Relaxed structures from a DFT study of an ordered monolayer of the alkene C8H8 (C-H* + R-CH=CH2 → C-CH2CH2R*, R = phenyl) on diamond(111), with one H on each top C atom

They can include metastable forms, forms that only their symmetry keeps from distorting, and reference structures, such as a clean host or a free molecule. Many lattices were held, and may come from another functional. Learned potentials proposed many of the starting structures, and made any amorphous part.

A slab (58 C and 30 H atoms), relaxed in rev-vdW-DF2 with the first 21 atoms held:
88
Lattice="-8.8039 -2.1784 0 0 -4.3568 0 0 0 36" pbc="T T F"
H -7.546 -5.809 1
H -6.289 -3.631 1
H -3.773 -3.631 1
H -1.258 -3.631 1
H -5.031 -1.452 1
H -2.515 -1.452 1
H 0 -1.452 1
C -7.546 -5.809 2.101
C -6.289 -3.631 2.101
C -3.773 -3.631 2.101
C -1.258 -3.631 2.101
C -5.031 -1.452 2.101
C -2.515 -1.452 2.101
C 0 -1.452 2.101
C -7.546 -4.357 2.614
C -5.031 -4.357 2.614
C -2.515 -4.357 2.614
C -6.289 -2.178 2.614
C -3.773 -2.178 2.614
C -1.258 -2.178 2.614
C 0 0 2.614
C -7.544 -4.355 4.156
C -5.031 -4.358 4.162
C -2.515 -4.355 4.16
C -6.29 -2.178 4.164
C -3.774 -2.179 4.162
C -1.259 -2.178 4.155
C 0.001 -0.003 4.162
C -8.801 -5.082 4.661
C -6.29 -5.076 4.679
C -3.766 -5.086 4.674
C -7.541 -2.908 4.682
C -5.038 -2.909 4.677
C -2.515 -2.897 4.679
C -1.265 -0.73 4.673
C -8.802 -5.081 6.194
C -6.292 -5.078 6.235
C -3.768 -5.083 6.222
C -7.547 -2.908 6.244
C -5.037 -2.906 6.226
C -2.513 -2.898 6.236
C -1.263 -0.728 6.222
C -7.553 -5.807 6.708
C -3.775 -3.632 6.699
C -1.243 -3.631 6.683
C -5.03 -1.45 6.687
C -0.01 -1.456 6.696
C -6.296 -3.632 6.799
C -2.515 -1.438 6.79
H -7.579 -5.794 7.814
H -3.786 -3.655 7.792
H -1.176 -3.642 7.774
H -0.047 -1.475 7.79
H -5.017 -1.443 7.781
C -6.167 -3.631 8.387
C -2.539 -1.554 8.378
H -1.815 -2.331 8.639
H -5.515 -4.466 8.679
H -5.582 -2.745 8.663
H -3.509 -1.987 8.659
H -7.929 -4.573 9.321
H -1.27 -4.397 9.312
H -2.977 -3.957 9.323
H -8.002 -2.81 9.269
C -2.291 -4.806 9.425
C -7.314 -3.663 9.418
H -0.976 -2.534 10.646
H -5.454 -1.917 10.564
C -6.822 -3.584 10.85
C -2.375 -0.916 10.863
C -5.91 -2.612 11.277
C -1.565 -1.944 11.349
H -3.787 -3.749 11.431
H -8.009 -5.255 11.508
C -3.145 -4.556 11.784
C -7.362 -4.434 11.821
C -5.594 -2.478 12.627
C -1.491 -2.221 12.712
H -4.887 -1.711 12.929
H -0.871 -3.046 13.064
C -3.061 -4.814 13.153
C -7.079 -4.278 13.177
C -6.194 -3.288 13.588
C -2.223 -1.465 13.626
H -3.649 -4.209 13.846
H -7.531 -4.954 13.906
H -5.961 -3.152 14.648
H -2.153 -1.675 14.697

A slab (58 C and 30 H atoms), relaxed in rev-vdW-DF2 with the first 21 atoms held:
88
Lattice="-8.8039 -2.1784 0 0 -4.3568 0 0 0 36" pbc="T T F"
H -7.546 -5.809 1
H -6.289 -3.631 1
H -3.773 -3.631 1
H -1.258 -3.631 1
H -5.031 -1.452 1
H -2.515 -1.452 1
H 0 -1.452 1
C -7.546 -5.809 2.101
C -6.289 -3.631 2.101
C -3.773 -3.631 2.101
C -1.258 -3.631 2.101
C -5.031 -1.452 2.101
C -2.515 -1.452 2.101
C 0 -1.452 2.101
C -7.546 -4.357 2.614
C -5.031 -4.357 2.614
C -2.515 -4.357 2.614
C -6.289 -2.178 2.614
C -3.773 -2.178 2.614
C -1.258 -2.178 2.614
C 0 0 2.614
C -7.544 -4.356 4.15
C -5.03 -4.357 4.168
C -2.517 -4.356 4.165
C -6.287 -2.178 4.162
C -3.774 -2.179 4.17
C -1.261 -2.177 4.153
C 0 -0.002 4.156
C -6.289 -5.076 4.676
C -3.768 -5.087 4.689
C -7.539 -2.908 4.668
C -5.037 -2.908 4.687
C -2.515 -2.899 4.683
C -0.001 -2.902 4.652
C -1.264 -0.729 4.672
C -6.296 -5.079 6.229
C -3.769 -5.087 6.25
C -7.544 -2.907 6.212
C -5.036 -2.908 6.248
C -2.507 -2.902 6.243
C 0 -2.902 6.179
C -1.255 -0.729 6.219
C -7.563 -5.81 6.672
C -8.802 -3.631 6.678
C -3.768 -3.628 6.719
C -1.236 -3.633 6.688
C -5.044 -1.451 6.717
C -6.292 -3.633 6.792
C -2.496 -1.459 6.796
H -7.637 -5.81 7.77
H -3.765 -3.618 7.813
H -1.154 -3.631 7.783
H -5.098 -1.442 7.818
H -0.001 -1.448 7.775
C -6.463 -3.634 8.371
C -2.546 -1.358 8.38
H -2.404 -4.658 8.624
H -7.083 -4.5 8.638
H -7.107 -2.785 8.617
H -3.582 -1.548 8.678
H -4.638 -2.807 9.273
H -0.627 -2.038 9.284
H -1.951 -3.198 9.421
C -1.714 -2.125 9.443
H -4.796 -4.547 9.494
C -5.371 -3.608 9.455
H -7.169 -6.014 10.257
C -5.95 -3.355 10.833
H -0.545 -4.438 10.865
C -2.007 -1.659 10.855
C -6.838 -2.305 11.075
H -3.478 -3.179 11.208
C -1.285 -0.624 11.455
C -2.948 -2.333 11.638
H -4.801 -4.917 11.771
C -5.505 -4.098 11.931
C -7.269 -2.013 12.366
H -7.924 -5.512 12.52
C -1.482 -4.65 12.796
C -3.159 -2.001 12.975
C -5.935 -3.812 13.226
H -0.923 -3.831 13.247
C -6.832 -2.769 13.45
H -3.891 -2.562 13.557
C -2.418 -0.982 13.564
H -5.573 -4.425 14.057
H -7.177 -2.536 14.462
H -2.57 -0.717 14.614

A slab (58 C and 30 H atoms), relaxed in rev-vdW-DF2 with the first 21 atoms held:
88
Lattice="-8.8039 -2.1784 0 0 -4.3568 0 0 0 36" pbc="T T F"
H -7.546 -5.809 1
H -6.289 -3.631 1
H -3.773 -3.631 1
H -1.258 -3.631 1
H -5.031 -1.452 1
H -2.515 -1.452 1
H 0 -1.452 1
C -7.546 -5.809 2.101
C -6.289 -3.631 2.101
C -3.773 -3.631 2.101
C -1.258 -3.631 2.101
C -5.031 -1.452 2.101
C -2.515 -1.452 2.101
C 0 -1.452 2.101
C -7.546 -4.357 2.614
C -5.031 -4.357 2.614
C -2.515 -4.357 2.614
C -6.289 -2.178 2.614
C -3.773 -2.178 2.614
C -1.258 -2.178 2.614
C 0 0 2.614
C -7.545 -4.356 4.155
C -5.03 -4.357 4.163
C -2.515 -4.356 4.163
C -6.288 -2.176 4.16
C -3.773 -2.179 4.163
C -1.261 -2.178 4.157
C -0.001 -0.003 4.16
C -6.289 -5.076 4.679
C -3.765 -5.087 4.677
C -7.538 -2.907 4.672
C -5.038 -2.907 4.677
C -2.516 -2.898 4.682
C -0.003 -2.906 4.659
C -1.264 -0.729 4.68
C -6.292 -5.078 6.238
C -3.766 -5.085 6.226
C -7.541 -2.908 6.219
C -5.036 -2.906 6.226
C -2.514 -2.902 6.242
C -0.003 -2.905 6.189
C -1.257 -0.73 6.24
C -7.562 -5.808 6.688
C -8.794 -3.637 6.683
C -3.78 -3.632 6.696
C -1.25 -3.63 6.706
C -5.027 -1.449 6.697
C -6.288 -3.634 6.793
C -2.506 -1.454 6.801
H -7.629 -5.784 7.786
H -8.757 -3.667 7.773
H -3.819 -3.639 7.794
H -1.222 -3.618 7.811
H -5.01 -1.424 7.789
C -6.313 -3.493 8.386
C -2.608 -1.455 8.392
H -7.253 -2.982 8.623
H -3.201 -4.937 8.687
H -5.54 -2.767 8.667
H -3.232 -2.309 8.695
H -0.764 -2.337 9.234
H -0.785 -0.572 9.209
H -6.929 -5.391 9.306
C -1.419 -1.463 9.378
H -5.214 -5.074 9.468
C -6.201 -4.583 9.466
H -7.849 -2.495 10.437
H -3.21 -4.149 10.721
C -1.81 -1.446 10.839
C -6.43 -4.073 10.882
C -7.313 -3.04 11.217
H -0.456 -3.042 11.319
C -2.693 -4.861 11.374
H -5.145 -5.587 11.709
C -1.153 -2.306 11.727
C -5.805 -4.749 11.936
C -7.549 -2.696 12.546
H -8.248 -6.252 12.777
C -2.882 -4.764 12.753
H -3.536 -3.987 13.144
C -1.345 -2.22 13.103
C -6.028 -4.4 13.268
C -6.906 -3.367 13.581
C -2.212 -1.262 13.624
H -0.814 -2.898 13.774
H -5.527 -4.963 14.06
H -7.096 -3.088 14.621
H -2.355 -1.171 14.704

A slab (64 C and 32 H atoms), relaxed in rev-vdW-DF2 with the first 24 atoms held:
96
Lattice="0 8.7136 0 -5.0308 0 0 0 0 36" pbc="T T F"
H -3.773 0.726 1
H -1.258 0.726 1
H -2.515 2.905 1
H 0 2.905 1
H -3.773 5.083 1
H -1.258 5.083 1
H -2.515 7.261 1
H 0 7.261 1
C -3.773 0.726 2.101
C -1.258 0.726 2.101
C -2.515 2.905 2.101
C 0 2.905 2.101
C -3.773 5.083 2.101
C -1.258 5.083 2.101
C -2.515 7.261 2.101
C 0 7.261 2.101
C -2.515 0 2.614
C 0 0 2.614
C -3.773 2.178 2.614
C -1.258 2.178 2.614
C -2.515 4.357 2.614
C 0 4.357 2.614
C -3.773 6.535 2.614
C -1.258 6.535 2.614
C -5.03 0 4.169
C -3.774 2.179 4.157
C -1.257 2.179 4.157
C -2.517 4.357 4.169
C -0.002 4.355 4.158
C -3.772 6.535 4.157
C -1.259 6.536 4.157
C -2.513 8.712 4.158
C -2.513 1.453 4.666
C -0.001 1.46 4.678
C -3.781 3.626 4.676
C -1.255 3.627 4.681
C -2.514 5.817 4.678
C -0.003 5.809 4.666
C -3.765 7.983 4.676
C -1.261 7.984 4.68
C -5.03 1.46 6.23
C -2.514 1.452 6.206
C -3.782 3.629 6.228
C -1.259 3.628 6.239
C -2.516 5.816 6.23
C -0.002 5.809 6.206
C -3.765 7.986 6.228
C -1.257 7.985 6.239
C -3.77 0.728 6.686
C -1.255 0.726 6.708
C -2.526 2.903 6.7
C -3.776 5.085 6.686
C -1.26 5.083 6.709
C -5.021 7.26 6.7
C 0 2.912 6.796
C -2.516 7.269 6.796
H -3.756 0.735 7.776
H -1.256 0.719 7.814
H -2.565 2.89 7.803
H -3.791 5.091 7.776
H -1.258 5.076 7.814
H -4.983 7.247 7.803
C -0.057 2.817 8.386
C -2.46 7.174 8.385
H -4.665 1.849 8.689
H -1.113 2.731 8.678
H -2.889 6.208 8.688
H -1.404 7.082 8.678
H -2.592 0.468 9.294
H -3.409 3.934 9.297
H -4.946 4.823 9.295
H -4.133 8.298 9.295
C -4.502 3.821 9.412
C -3.041 8.181 9.41
C -4.778 3.344 10.819
C -2.767 7.703 10.818
H -3.105 1.976 10.852
H -4.447 6.343 10.852
H -1.047 0.273 11.127
H -1.463 4.633 11.13
C -3.959 2.371 11.41
C -3.59 6.734 11.409
C -0.813 3.864 11.565
C -1.699 8.219 11.563
C -4.189 1.931 12.713
C -3.362 6.294 12.712
C -1.044 3.432 12.874
C -1.469 7.787 12.872
H -3.528 1.176 13.15
H -4.027 5.544 13.15
H -1.878 3.851 13.439
C -2.3 6.824 13.449
H -0.634 8.203 13.437
C -0.217 2.467 13.451
H -0.4 2.129 14.474
H -2.118 6.488 14.473

A slab (64 C and 32 H atoms), relaxed in rev-vdW-DF2 with the first 24 atoms held:
96
Lattice="-6.2885 -2.1784 0 1.2577 -6.5352 0 0 0 36" pbc="T T F"
H -3.773 -7.987 1
H -5.031 -5.809 1
H -2.515 -5.809 1
H 0 -5.809 1
H -3.773 -3.631 1
H -1.258 -3.631 1
H -2.515 -1.452 1
H 0 -1.452 1
C -3.773 -7.987 2.101
C -5.031 -5.809 2.101
C -2.515 -5.809 2.101
C 0 -5.809 2.101
C -3.773 -3.631 2.101
C -1.258 -3.631 2.101
C -2.515 -1.452 2.101
C 0 -1.452 2.101
C -3.773 -6.535 2.614
C -1.258 -6.535 2.614
C -5.031 -4.357 2.614
C -2.515 -4.357 2.614
C 0 -4.357 2.614
C -3.773 -2.178 2.614
C -1.258 -2.178 2.614
C 0 0 2.614
C -3.776 -6.534 4.161
C -1.256 -6.533 4.156
C -5.029 -4.356 4.16
C -2.515 -4.358 4.163
C 0 -4.359 4.161
C -6.287 -2.179 4.164
C -3.774 -2.181 4.155
C -1.259 -2.177 4.162
C -5.036 -7.266 4.683
C -2.517 -7.261 4.656
C -3.773 -5.078 4.68
C -1.253 -5.085 4.682
C -5.025 -2.908 4.683
C -2.523 -2.909 4.673
C 0.002 -2.905 4.666
C -1.257 -0.717 4.676
C -5.033 -7.266 6.242
C -2.514 -7.263 6.183
C -3.773 -5.083 6.237
C -1.256 -5.084 6.246
C -5.027 -2.908 6.247
C -2.523 -2.905 6.22
C 0.001 -2.904 6.204
C -1.26 -0.722 6.227
C -3.759 -7.982 6.703
C -5.031 -5.809 6.708
C -2.518 -5.826 6.697
C -1.257 -3.614 6.698
C -0.009 -1.457 6.702
C -2.521 -1.449 6.675
C -0.005 -5.819 6.8
C -3.776 -3.634 6.797
H -3.691 -7.949 7.808
H -2.527 -5.902 7.8
H -5.027 -5.8 7.813
H -1.245 -3.541 7.799
H -0.043 -1.487 7.797
H -2.55 -1.431 7.764
C 0.037 -5.718 8.388
C -3.633 -3.637 8.377
H -2.942 -4.448 8.639
H -5.207 -7.719 8.687
H -0.464 -4.778 8.653
H -3.086 -2.732 8.679
H -1.364 -1.223 9.237
H -1.598 -6.831 9.349
H -5.41 -4.615 9.262
C -0.496 -6.742 9.411
C -4.765 -3.734 9.426
H -5.416 -2.848 9.396
H -3.429 -5.849 10.515
H 0.029 -4.238 10.591
C -0.149 -6.387 10.848
C -4.176 -3.839 10.815
C -3.517 -5.011 11.217
C 0.075 -5.077 11.291
H -4.818 -1.873 11.444
H -1.508 -1.922 11.465
C -4.293 -2.79 11.734
C -1.344 -0.889 11.792
C -3.002 -5.139 12.505
C 0.347 -4.81 12.636
H -2.49 -6.059 12.798
H 0.523 -3.779 12.953
C -3.785 -2.916 13.029
C -1.081 -0.628 13.135
C -3.14 -4.09 13.419
C 0.398 -5.851 13.562
H -3.901 -2.089 13.735
H -1.031 -1.457 13.846
H -2.736 -4.19 14.43
H 0.615 -5.641 14.613

A slab (48 C and 16 H atoms), relaxed in rev-vdW-DF2 with the first 24 atoms held:
64
Lattice="-6.2885 -2.1784 0 1.2577 -6.5352 0 0 0 36" pbc="T T F"
H -3.773 -7.987 1
H -5.031 -5.809 1
H -2.515 -5.809 1
H 0 -5.809 1
H -3.773 -3.631 1
H -1.258 -3.631 1
H -2.515 -1.452 1
H 0 -1.452 1
C -3.773 -7.987 2.101
C -5.031 -5.809 2.101
C -2.515 -5.809 2.101
C 0 -5.809 2.101
C -3.773 -3.631 2.101
C -1.258 -3.631 2.101
C -2.515 -1.452 2.101
C 0 -1.452 2.101
C -3.773 -6.535 2.614
C -1.258 -6.535 2.614
C -5.031 -4.357 2.614
C -2.515 -4.357 2.614
C 0 -4.357 2.614
C -3.773 -2.178 2.614
C -1.258 -2.178 2.614
C 0 0 2.614
C -3.773 -6.535 4.16
C -1.258 -6.535 4.16
C -5.031 -4.357 4.16
C -2.515 -4.357 4.16
C 0 -4.357 4.16
C -3.773 -2.178 4.16
C -1.258 -2.178 4.16
C 0 0 4.16
C -5.031 -7.261 4.674
C -2.515 -7.261 4.674
C -3.773 -5.083 4.674
C -1.258 -5.083 4.674
C -5.031 -2.904 4.674
C -2.516 -2.904 4.674
C 0 -2.904 4.674
C -1.258 -0.726 4.674
C -5.031 -7.261 6.227
C -2.516 -7.261 6.227
C -3.773 -5.083 6.227
C -1.258 -5.083 6.227
C -5.031 -2.904 6.227
C -2.516 -2.904 6.227
C 0 -2.904 6.227
C -1.258 -0.726 6.227
C -3.773 -7.987 6.715
C -5.031 -5.809 6.716
C -2.516 -5.809 6.716
C 0 -5.809 6.716
C -3.773 -3.63 6.716
C -1.258 -3.63 6.716
C -2.516 -1.452 6.716
C 0 -1.452 6.716
H -3.773 -7.987 7.83
H -5.031 -5.809 7.831
H -2.516 -5.809 7.83
H 0 -5.809 7.831
H -3.773 -3.63 7.831
H -1.258 -3.63 7.83
H -2.516 -1.452 7.831
H 0 -1.452 7.83

A slab (64 C and 32 H atoms), relaxed in rev-vdW-DF2 with the first 24 atoms held:
96
Lattice="-10.0616 0 0 0 -4.3568 0 0 0 36" pbc="T T F"
H -8.804 -3.631 1
H -6.288 -3.631 1
H -3.773 -3.631 1
H -1.258 -3.631 1
H -7.546 -1.452 1
H -5.031 -1.452 1
H -2.515 -1.452 1
H 0 -1.452 1
C -8.804 -3.631 2.101
C -6.288 -3.631 2.101
C -3.773 -3.631 2.101
C -1.258 -3.631 2.101
C -7.546 -1.452 2.101
C -5.031 -1.452 2.101
C -2.515 -1.452 2.101
C 0 -1.452 2.101
C -8.804 -2.178 2.614
C -6.288 -2.178 2.614
C -3.773 -2.178 2.614
C -1.258 -2.178 2.614
C -7.546 0 2.614
C -5.031 0 2.614
C -2.515 0 2.614
C 0 0 2.614
C -7.548 -4.356 4.155
C -8.804 -2.178 4.166
C -6.291 -2.179 4.153
C -3.771 -2.177 4.155
C -1.257 -2.18 4.168
C -5.028 0 4.153
C -2.515 0 4.166
C 0 -0.001 4.168
C -10.056 -2.909 4.686
C -7.551 -2.909 4.676
C -5.031 -2.902 4.657
C -2.517 -2.899 4.681
C -8.802 -0.72 4.681
C -6.288 -0.724 4.657
C -3.768 -0.731 4.676
C -1.264 -0.73 4.686
C -10.056 -2.909 6.244
C -7.542 -2.91 6.231
C -5.034 -2.902 6.191
C -2.524 -2.903 6.238
C -8.795 -0.724 6.239
C -6.285 -0.723 6.19
C -3.777 -0.731 6.231
C -1.263 -0.73 6.244
C -6.276 -3.629 6.686
C -3.792 -3.633 6.693
C -1.266 -3.629 6.714
C -7.526 -1.454 6.693
C -5.044 -1.451 6.686
C -10.053 -1.45 6.714
C -8.79 -3.642 6.798
C -2.529 -1.463 6.798
H -6.224 -3.618 7.792
H -3.86 -3.633 7.787
H -1.288 -3.612 7.812
H -7.457 -1.452 7.786
H -10.031 -1.432 7.813
H -5.096 -1.438 7.791
C -8.849 -3.546 8.381
C -2.47 -1.372 8.381
H -8.626 -2.504 8.622
H -2.678 -0.328 8.627
H -9.895 -3.668 8.7
H -1.426 -1.512 8.7
H -4.347 -2.279 9.171
H -6.984 -0.108 9.179
C -3.281 -2.188 9.426
C -8.051 -0.012 9.428
H -2.887 -3.211 9.512
H -8.452 -1.033 9.51
H -6.325 -2.593 10.601
H -5.024 -0.43 10.601
C -8.147 -3.743 10.8
C -3.19 -1.561 10.798
C -7.163 -2.857 11.258
H -1.357 -2.578 11.324
C -4.184 -0.685 11.257
H -9.967 -0.424 11.328
C -9.202 -4.07 11.659
C -2.131 -1.877 11.656
C -7.22 -2.321 12.546
C -4.131 -0.149 12.545
H -4.916 -3.824 12.882
C -9.262 -3.542 12.95
H -6.444 -1.629 12.881
C -2.075 -1.348 12.947
C -8.269 -2.67 13.399
C -3.076 -0.487 13.397
H -0.025 -3.827 13.609
H -1.246 -1.624 13.604
H -8.313 -2.254 14.409
H -3.036 -0.071 14.407

A slab (48 C and 16 H atoms), relaxed in rev-vdW-DF2 with the first 24 atoms held:
64
Lattice="-10.0616 0 0 0 -4.3568 0 0 0 36" pbc="T T F"
H -8.804 -3.631 1
H -6.288 -3.631 1
H -3.773 -3.631 1
H -1.258 -3.631 1
H -7.546 -1.452 1
H -5.031 -1.452 1
H -2.515 -1.452 1
H 0 -1.452 1
C -8.804 -3.631 2.101
C -6.288 -3.631 2.101
C -3.773 -3.631 2.101
C -1.258 -3.631 2.101
C -7.546 -1.452 2.101
C -5.031 -1.452 2.101
C -2.515 -1.452 2.101
C 0 -1.452 2.101
C -8.804 -2.178 2.614
C -6.288 -2.178 2.614
C -3.773 -2.178 2.614
C -1.258 -2.178 2.614
C -7.546 0 2.614
C -5.031 0 2.614
C -2.515 0 2.614
C 0 0 2.614
C -8.804 -2.178 4.16
C -6.288 -2.178 4.16
C -3.773 -2.178 4.161
C -1.258 -2.178 4.16
C -7.546 0 4.16
C -5.031 0 4.161
C -2.516 0 4.161
C 0 0 4.161
C -7.546 -2.904 4.675
C -5.031 -2.904 4.675
C -2.516 -2.905 4.675
C 0 -2.904 4.675
C -8.804 -0.726 4.674
C -6.289 -0.726 4.675
C -3.773 -0.726 4.675
C -1.258 -0.726 4.675
C -7.546 -2.905 6.228
C -5.031 -2.904 6.228
C -2.516 -2.904 6.228
C 0 -2.904 6.228
C -8.804 -0.726 6.227
C -6.288 -0.726 6.228
C -3.773 -0.726 6.228
C -1.258 -0.726 6.228
C -8.804 -3.631 6.716
C -6.288 -3.631 6.717
C -3.773 -3.631 6.717
C -1.258 -3.631 6.717
C -7.546 -1.452 6.716
C -5.031 -1.452 6.717
C -2.516 -1.452 6.717
C 0 -1.452 6.716
H -8.805 -3.632 7.831
H -6.289 -3.631 7.831
H -3.774 -3.631 7.832
H -1.258 -3.631 7.832
H -7.547 -1.452 7.831
H -5.031 -1.452 7.832
H -2.515 -1.452 7.832
H 0.001 -1.452 7.831

A slab (38 C and 18 H atoms), relaxed in rev-vdW-DF2 with the first 15 atoms held:
56
Lattice="-6.2885 2.1784 0 0 -4.3568 0 0 0 36" pbc="T T F"
H -1.258 -3.631 1
H -5.031 -1.452 1
H -2.515 -1.452 1
H 0 -1.452 1
H -3.773 0.726 1
C -1.258 -3.631 2.101
C -5.031 -1.452 2.101
C -2.515 -1.452 2.101
C 0 -1.452 2.101
C -3.773 0.726 2.101
C -3.773 -2.178 2.614
C -1.258 -2.178 2.614
C -5.031 0 2.614
C -2.515 0 2.614
C 0 0 2.614
C -3.77 -2.179 4.157
C -1.258 -2.178 4.168
C -5.033 -0.001 4.157
C -2.514 0.001 4.161
C -0.002 0.001 4.159
C -2.511 -2.908 4.683
C -0.005 -2.909 4.68
C -3.774 -0.726 4.665
C -1.258 -0.721 4.685
C -5.029 1.454 4.661
C -2.516 -2.909 6.245
C 0.001 -2.909 6.237
C -3.776 -0.726 6.205
C -1.257 -0.724 6.248
C -5.029 1.454 6.197
C -5.023 -1.456 6.701
C -2.528 -1.449 6.712
C -6.273 0.729 6.695
C -3.786 0.722 6.699
C -1.254 -3.639 6.801
H -4.992 -1.465 7.816
H -2.584 -1.421 7.814
H -3.843 0.707 7.81
H -6.201 0.755 7.788
C -1.28 -3.506 8.381
H -0.608 -2.681 8.638
H -2.274 -3.129 8.663
H -6.226 1.606 9.427
H -1.644 -1.06 9.455
C -0.97 -0.193 9.485
C -1.133 -3.845 10.812
H -3.292 0.363 10.824
H -5.305 -1.352 11.094
C -2.409 0.753 11.344
C -0.019 -3.346 11.498
C -2.565 -2.881 12.528
C -0.17 -2.625 12.685
H -3.567 -2.696 12.924
C -1.445 -2.388 13.202
H -5.576 -0.065 13.205
H -1.566 -1.81 14.121

A slab (38 C and 18 H atoms), relaxed in rev-vdW-DF2 with the first 15 atoms held:
56
Lattice="-6.2885 2.1784 0 0 -4.3568 0 0 0 36" pbc="T T F"
H -1.258 -3.631 1
H -5.031 -1.452 1
H -2.515 -1.452 1
H 0 -1.452 1
H -3.773 0.726 1
C -1.258 -3.631 2.101
C -5.031 -1.452 2.101
C -2.515 -1.452 2.101
C 0 -1.452 2.101
C -3.773 0.726 2.101
C -3.773 -2.178 2.614
C -1.258 -2.178 2.614
C -5.031 0 2.614
C -2.515 0 2.614
C 0 0 2.614
C -3.771 -2.179 4.156
C -1.258 -2.178 4.169
C -5.034 -0.001 4.157
C -2.513 0.001 4.159
C -0.003 0.001 4.161
C -2.51 -2.909 4.681
C -0.006 -2.908 4.684
C -3.773 -0.725 4.66
C -1.258 -0.721 4.687
C -5.032 1.453 4.662
C -2.518 -2.91 6.239
C 0 -2.908 6.248
C -3.774 -0.724 6.194
C -5.03 1.454 6.197
C -1.26 -0.725 6.254
C -5.014 -1.454 6.693
C -2.532 -1.454 6.705
C -6.274 0.732 6.714
C -3.787 0.725 6.69
C -1.269 -3.637 6.805
H -4.932 -1.463 7.799
H -2.606 -1.453 7.801
H -3.839 0.724 7.794
H -6.206 0.755 7.817
C -1.169 -3.549 8.381
H -1.21 -2.484 8.636
H -0.145 -3.836 8.654
H -1.93 -0.972 9.449
H -3.109 0.343 9.379
C -2.035 0.123 9.473
C -1.568 -3.762 10.831
H -6.001 1.662 10.756
H -3.326 -2.572 11.228
C -0.325 -4.172 11.336
C -2.355 -2.904 11.611
C -6.17 -1.56 12.585
C -1.916 -2.467 12.863
H -5.207 -1.907 12.97
C -0.677 -2.884 13.353
H -2.534 -1.783 13.45
H -0.329 -2.539 14.329

A slab (38 C and 18 H atoms), relaxed in rev-vdW-DF2 with the first 15 atoms held:
56
Lattice="-6.2885 2.1784 0 0 -4.3568 0 0 0 36" pbc="T T F"
H -1.258 -3.631 1
H -5.031 -1.452 1
H -2.515 -1.452 1
H 0 -1.452 1
H -3.773 0.726 1
C -1.258 -3.631 2.101
C -5.031 -1.452 2.101
C -2.515 -1.452 2.101
C 0 -1.452 2.101
C -3.773 0.726 2.101
C -3.773 -2.178 2.614
C -1.258 -2.178 2.614
C -5.031 0 2.614
C -2.515 0 2.614
C 0 0 2.614
C -3.77 -2.179 4.157
C -1.258 -2.178 4.169
C -5.033 -0.001 4.156
C -2.512 0.001 4.161
C -0.003 0 4.159
C -2.51 -2.908 4.685
C -0.005 -2.909 4.681
C -3.772 -0.725 4.662
C -1.257 -0.721 4.688
C -5.032 1.453 4.66
C -2.515 -2.907 6.248
C -6.286 -0.731 6.24
C -3.774 -0.724 6.197
C -5.03 1.454 6.194
C -1.255 -0.725 6.255
C -5.017 -1.455 6.69
C -2.53 -1.447 6.713
C -6.272 0.724 6.706
C -3.79 0.725 6.693
C -1.246 -3.636 6.806
H -4.963 -1.459 7.793
H -2.599 -1.423 7.816
H -6.2 0.724 7.803
H -3.871 0.72 7.799
C -1.349 -3.552 8.383
H -1.346 -2.486 8.64
H -2.362 0.481 8.652
H -5.685 -1.768 9.385
H -0.523 -0.949 9.451
C -0.461 0.151 9.478
H -2.8 -0.5 10.743
C -0.943 -3.747 10.836
H -5.479 -0.378 11.25
C -2.19 0.198 11.33
C -0.164 -2.892 11.625
C -2.646 0.632 12.574
C -0.614 -2.455 12.873
H -3.614 0.287 12.948
C -1.858 -2.871 13.35
H -0.001 -1.77 13.465
H -2.216 -2.522 14.321
